Fe₃Al₂Si₃ (iron aluminum silicide) in P-1, No. 2, (10-2) surface, ISPIN = 1 by r²SCAN => surface energy σ 2.10 J m⁻²
gold (Au) in P6₃/mmc, No. 194 by r2SCAN+rVV10 => K0 88 GPa; vs expt.: Au (Fm-3m): bulk modulus 173.2 GPa (300 K)
Ca₃GeO₉Si₂ in P-1, No. 2 by r²SCAN => V/N 13.6 A^3/atom
Co₂VF₆ (cobalt vanadium fluoride) in P4₂/mnm, No. 136, neutral cobalt vacancy (Vac_Co) by r2SCAN+U => net moment change per monovacancy (ΔM_vac) 2.45 μB
Li4MgO3 in Ibca by HSE => formation energy per atom -2.09 eV/atom
Yb₂Pa₂O₇ (ytterbium protactinium oxide) in Fd-3m, No. 227, (111) surface by r²SCAN => surface energy σ 0.97 J m⁻²
Ba₅Bi₆Cl₃₀Te in C2, No. 5 by HSEsol => theoretical band gap 1.96 eV
Pb₂Y₂O₇ (lead yttrium oxide) in Fd-3m, No. 227, (100) surface by r²SCAN => valence band maximum below the vacuum level 4.23 eV
intermetallic CaY₂Al₆ in I4₁/amd, No. 141 by r²SCAN => average energy of a set of vacancies 1.50 eV
rubidium(I) oxide (Rb₂O) in P-3m1, No. 164 by r2SCAN+rVV10 => net magnetization 0.00 μ_B/atom
titanium trisulphide (TiS₃) in P2₁/m, No. 11, (10-3) surface by r2SCAN+rVV10 => surface energy σ 0.33 J m⁻²
ordered BeGe₀.₅Si₀.₅P₂ in I-4, No. 82 by r²SCAN => elongation of the Wulff shape 1.08, ECS flatness 1, surface area fraction of the dominant form on the equilibrium crystal shape 39 %, average surface energy γ_avg of the Wulff particle 1.23 J m⁻², nanoparticle formation energy (size 5 nm) -0.229 eV/atom, ECS sphericity 0.96